Computed values

When an O atom (bonded to 3 In and 1 Zn; 3.31 Å from the defect) at an O vacancy (charge 0; the missing O was bonded to 1 In and 3 Zn; nearest metals Zn at 1.4 Å, Zn at 1.8 Å, Zn at 1.9 Å, In at 2.3 Å and Zn at 3.0 Å) in amorphous oxide of In and Zn in the atomic ratio 1:1 is calculated with r2SCAN meta-GGA (remark: such values missed their lab check; a learned potential made the glass), the C_Q (e²qQ/h) of ¹⁷O is 2.00 MHz and the electric field gradient asymmetry parameter is 0.82.
We ran LAK on r2SCAN geometries on an O atom (bonded to 2 In and 1 Ga; 3.24 Å from the defect) at an O vacancy (charge +2; the missing O was bonded to 1 In and 2 Ga; nearest metals Ga at 2.6 Å, In at 2.7 Å, Ga at 3.1 Å, Ga at 3.3 Å and Zn at 3.4 Å) in In-Ga-Zn oxide (amorphous, 1:4:1 metal atomic ratio) (remark: such values missed their lab check; a learned potential made the glass; includes a lasting rearrangement of the glass) and found that its C_Q (e²qQ/h) of ¹⁷O is 5.44 MHz.
We ran LAK on r2SCAN geometries on an O atom (bonded to 3 Ga; 2.99 Å from the defect) at interstitial H (charge -1; as H on metal; nearest metals Zn at 1.6 Å, Ga at 2.0 Å, Zn at 3.0 Å, Zn at 3.1 Å and In at 3.2 Å) in amorphous InGaZnO4 of low density (5.53 g/cm³) (remark: such values missed their lab check; a learned potential made the glass; usually not the lowest form at this charge) and found that its C_Q (e²qQ/h) of ¹⁷O is 5.41 MHz.
When an O atom (bonded to 3 Ga; 2.62 Å from the defect) at interstitial H (charge -1; as H on metal; nearest metals Ga at 1.6 Å, Ga at 2.5 Å, Zn at 2.8 Å, Zn at 2.9 Å and Zn at 3.4 Å) in In-Ga-Zn oxide (amorphous, 1:3:2 metal atomic ratio) is calculated with r2SCAN meta-GGA (remark: such values missed their lab check; a learned potential made the glass; usually not the lowest form at this charge; includes a lasting rearrangement of the glass), the C_Q (e²qQ/h) of ¹⁷O is 6.47 MHz and the electric field gradient asymmetry parameter is 0.06.